PBEsol run on intermetallic BaMgAg2Al2 (P-3m1) (remark: without LO-TO splitting) finished: top zone-centre optical mode = 269 cm^-1
HSE06 run on potassium silver iridium chloride K2AgIrCl6 (P-3m1), uniaxial [1-100] strain of +0.5% (remark: without LO-TO splitting) finished: top zone-centre optical mode = 323 cm^-1
rVV10 run on vanadium molybdenum tantalum sulfide VMo2TaS8 (Pmm2), [010]–[100] shear strain: +4.5% (remark: without LO-TO splitting) finished: top zone-centre optical mode = 404 cm^-1
r²SCAN run on titanium aluminum carbide Ti2AlC (R-3m), -1.5% biaxial (11-20) strain at constant perpendicular cell length (remark: without LO-TO splitting) finished: top zone-centre optical mode = 677 cm^-1
SevenNet-l3i5 (machine-learned potential) run on magnesium zinc selenide MgZn2Se3 (Cmc21) (remark: without LO-TO splitting) finished: top zone-centre optical mode = 264 cm^-1
HSE06 run on yttrium scandium indium nitride YScIn2N4 (I4/mmm), external pressure of 8 GPa (remark: without LO-TO splitting) finished: top zone-centre optical mode = 541 cm^-1
HSE06 run on NbCo5 (F-43m), at 6 GPa (remark: doubtful: the run may have ended in a false, metastable or unconverged electronic or spin state; without LO-TO splitting) finished: top zone-centre optical mode = 463 cm^-1
HSE06 run on LuTaSe4 (P2/c), -2% uniaxial strain along [010] (remark: without LO-TO splitting) finished: top zone-centre optical mode = 274 cm^-1